Calculated properties

compound & system & theory & product bond length r(Zr–H) for the newly formed bond [Å] \\
\hline
hydroxylated monoclinic ZrO2(-111), with 4.5 bridging OH per nm² & reaction O-Zr(NMe2)3* → O-ZrH(NMe2)2* + MeN=CH2 (β-hydride elimination; following O-H* + Zr(NMe2)4 → O-Zr(NMe2)3* + HNMe2; the grafted Zr is bonded to two O of the surface), in-plane supercell area of 1.33 nm² & r²SCAN+rVV10 & 1.95 \\